DFT results

Formula & Space group & System & Theory & Result \\
\hline
VSi2 (vanadium disilicide) & I4/mmm, tetragonal & - & r2SCAN meta-GGA & wavelength (dip in reflectance) 720 nm; reflectance (dip in reflectance) 35 % \\
RhGa & P213, cubic & - & r2SCAN meta-GGA & mean Bader charge (Rh) -0.59 e; mean Bader charge (Ga) 0.59 e \\
La3Pd2PtSn3 & P-62m & - & r2SCAN meta-GGA & interband ε2 (3 eV) 15; interband ε2 (5 eV) 9.2 \\
Na2ZrTeSe2 & C2/m & - & r2SCAN+rVV10 & distance to the next valence band 0.17 eV \\
Ag2HgSnTe4 & I-42m, tetragonal & - & r2SCAN+rVV10 & colour CIELAB (L*) 60; colour CIELAB (a*) 2; colour CIELAB (b*) -3; colour CIELAB (C*) 4 \\
MoNi2Rh & Pnma, orthorhombic & - & r2SCAN meta-GGA & colour CIELAB (L*) 85; colour CIELAB (a*) 0.00; colour CIELAB (b*) -3; colour CIELAB (C*) 3 \\
BiMg2VO6 & Cmcm, orthorhombic & - & r2SCAN meta-GGA & gap slope with pressure -4.2 meV/GPa; calculated gap slope with log volume 0.35 eV; calculated least direct gap slope with log volume 0.29 eV; hydrostatic bulk modulus 82.9 GPa \\
C26H31NO3 & P1, triclinic & - & r2SCAN+rVV10 & shear modulus 5.3 GPa; Young's modulus 14.0 GPa; Poisson ratio 0.32; density 1.31 g/cm³; hydrostatic bulk modulus 12.8 GPa; universal anisotropy index 1.0 \\
BaBe2SnCl8 & R-3, rhombohedral & 119Sn Mössbauer spectrum & r2SCAN+rVV10 & isomer shift against CaSnO3 or SnO2 (Sn) 4.41 mm/s; quadrupole splitting (Sn) 0.12 mm/s; field gradient Vzz (Sn) -1.43 ×10²¹ V/m²; field gradient's asymmetry (Sn) 0.00 \\
Pt2AgZn & R-3m, rhombohedral & - & r2SCAN meta-GGA & colour CIELAB (L*) 80; colour CIELAB (a*) 1; colour CIELAB (b*) 10; colour CIELAB (C*) 10 \\
Sn4BiSbTe2 & P2/m, monoclinic & 121Sb Mössbauer spectrum & r2SCAN+rVV10 & isomer shift against InSb (Sb) -0.77 mm/s; quadrupole coupling (Sb) -1.31 mm/s; field gradient Vzz (Sb) 2.99 ×10²¹ V/m²; field gradient's asymmetry (Sb) 0.46 \\
Sr2Pt3Ga4Sn & P-4m2, tetragonal & - & r2SCAN meta-GGA & mean Bader basin volume (Sr) 18.2 Å³; mean Bader basin volume (Pt) 27.1 Å³; mean Bader basin volume (Ga) 16.3 Å³; mean Bader basin volume (Sn) 23.7 Å³ \\
Co8Si & I4/mmm & - & r2SCAN meta-GGA & field gradient Vzz (Si) 0.01 ×10²¹ V/m² \\
Ag2MgSiSe4 & I-42m, tetragonal & - & r2SCAN+rVV10 & elastic constant (C11) 68.5 GPa; elastic constant (C12) 51.1 GPa; elastic constant (C13) 49.6 GPa; elastic constant (C33) 72.4 GPa; elastic constant (C44) 15.8 GPa; elastic constant (C66) 20.2 GPa \\
BaGa(BO3)F2 & P63/m & - & r2SCAN shifted to the HSE06 gap & refractive index at long wavelengths 1.65; electronic permittivity 2.73; refractive index at 589 nm 1.67; birefringence at long wavelengths 0.044; birefringence at 589 nm 0.046; Abbe number 76 \\
RbPbInCl4 & I4mm, tetragonal & - & r2SCAN+rVV10 & mean electron mass 1.10 electron masses \\
CH2CoO3 & R-3, rhombohedral & - & r2SCAN+U+rVV10 & other spins edge below the valence band top 0.02 eV; other spins edge above the conduction band bottom 0.04 eV \\
La4Mg5Co2 & P2/m, monoclinic & - & r2SCAN meta-GGA & net moment 0.00 μB per atom \\
HfNiGa & P-62c, hexagonal & - & r2SCAN meta-GGA & reflectance (450 nm) 53 %; reflectance (550 nm) 56 %; reflectance (633 nm) 53 %; reflectance (650 nm) 53 % \\
BaMg2Bi2 & P-3m1, trigonal & - & r2SCAN+rVV10 & bulk over shear modulus 1.48; longitudinal sound speed 3.43 km/s; transverse sound speed 2.05 km/s; mean sound speed 2.26 km/s; Debye temperature 208 K; minimum lattice thermal conductivity 0.40 W/(m K) \\
CdAlRhS4 & P4122, tetragonal & - & r2SCAN meta-GGA & distance to the next valence band 0.00 eV \\
Ca2Pt4CuAs3 & P-4m2 & - & r2SCAN meta-GGA & interband ε2 (3 eV) 9.4; interband ε2 (5 eV) 6.3 \\
Zr2BrCl3 & P-6m2, hexagonal & - & r2SCAN meta-GGA & r2SCAN gap without the coupling 0.67 eV \\
Ca3Pa2MgP6 & C2/m & - & HSE06 hybrid DFT & calculated band gap 1.47 eV \\